Simulation summary

ZnPdBa (P$\bar{6}$m2, no. 187) was studied in r2SCAN, where its plasma frequency equals 3.95 eV, its √⟨v_F²⟩ equals 6.37 ×10⁵ m/s, its interconnect figure of merit ρλ equals 21.2 ×10⁻¹⁶ Ω m², its minimum unscreened plasma frequency equals 3.29 eV, its maximum plasma frequency equals 4.25 eV and its ρ$_{0λ}$ along the best axis equals 19.0 ×10⁻¹⁶ Ω m².
SrMnCr2O8 (P-3m1) was studied in r²SCAN+U, where its VBM offset between the two spin channels equals 1.08 eV and its conduction band edge splitting ΔE$_c$ between spin channels equals 0.13 eV.